Computed values

crystal & symmetry & functional & bulk modulus [GPa] \\
\hline
HgRh$_2$Se$_4$ & Fd$\bar{3}$m, #227 & r2SCAN+rVV10 & 95 \\
Hf2ZrO & Cc & DFT-r2SCAN & 152 \\